Calculated properties

1. LiNbB4 in P6/mmm, spin-orbit: if heavy: linear response in r2SCAN electron-phonon coupling λ 0.15